Task: estimate the DFT (r2SCAN) result for Cu substituting for Si at the coincidence interface of tetragonal MoSi2(110) with Ti-terminated TiN(111) (one solute atom per 0.71 nm², matched at 4:9 surface cells, rotated by 0.1°, TiN strained by 0.9% and 0.6%) (remark: not checked against measurements; an idealized interface, with no sites tried inside the TiN; the conductor would break within itself first).
Answer: free-surface segregation energy from a substitutional site in bulk MoSi2 (negative if bound) (solute on the TiN fracture surface) 0.03 eV

Q: What does DFT (r2SCAN) give for S substituting for Si at the coincidence interface of tetragonal MoSi2(110) with bcc Ta(110) (one solute atom per 1.06 nm², matched at 3:7 surface cells, rotated by 24.7°, Ta strained by 1.4% and -3.1%) (remark: not checked against measurements; an idealized interface, with no sites tried inside the Ta; the conductor would break within itself first)?
A: The free-surface segregation energy from a substitutional site in bulk MoSi2 (negative if bound) (solute on the Ta fracture surface) is -4.23 eV.

Q: What does DFT (r2SCAN) give for Cu substituting for Si at the coincidence interface of tetragonal MoSi2(110) with β-Si3N4(0001) (one solute atom per 0.53 nm², matched at 3:1 surface cells, rotated by 29.9°, Si3N4 strained by 3.1% and 2.8%) (remark: not checked against measurements; an idealized interface, with no sites tried inside the Si3N4; the fracture surfaces are metastable)?
A: The free-surface segregation energy from a substitutional site in bulk MoSi2 (negative if bound) (solute on the MoSi2 fracture surface) is -0.78 eV.